| Formula | System | Functional | Remark | Isotropic ²⁹Si hyperfine coupling a [MHz] | Axial ²⁹Si hyperfine coupling b (A∥ = a + 2b) [MHz] |
|---|---|---|---|---|---|
| 4H-SiC | F–Si complex (Fᵢ–Si_{C}), 4H polytype, charge 0, spin 1/2, on the hexagonal site of C, about Cs symmetry, nucleus: Si with 3 C at 1.84 to 1.91 Å, 1 F at 2.07 Å and 1 Si at 2.22 Å, 2.22 Å from the atom with the most spin | PBEsol on HSE06 geometries | this charge is never the stable one; the isotropic part lacks core polarization | -33.0 | -11.4 |